4H-SiC, complex formed by a H interstitial defect and Ti at the Si position (H_i–Ti_Si), 4H phase, q = +1, Si lattice site with 4 Si–C distances of 1.88–1.89 Å | DFT-r2SCAN (remark: such values missed their lab check) | initial-state C 1s core-level binding-energy shift relative to the perfect crystal (single atom 2.0 Å from the defect center, lower value of the 2 inequivalent sites at that distance) 0.23 eV | initial-state ΔEB(C 1s) w.r.t. perfect crystal (one atom at r = 2.0 Å from defect center, higher-valued of 2 site types at this r) 0.69 eV | initial-state C 1s BE shift vs. the perfect crystal (avg. of 2 atoms, 2.1 Å from defect center) 0.19 eV | initial-state chemical shift of the carbon 1s binding energy for one atom 3.1 Å from the centre of the defect, referenced to the perfect lattice 1.70 eV | initial-state C 1s BE shift vs. the perfect crystal (avg. of 2 atoms, 3.5 Å from defect center) 0.35 eV | initial-state C 1s BE shift vs. the perfect crystal (avg. of 2 atoms, 6.0 Å from defect center) 0.43 eV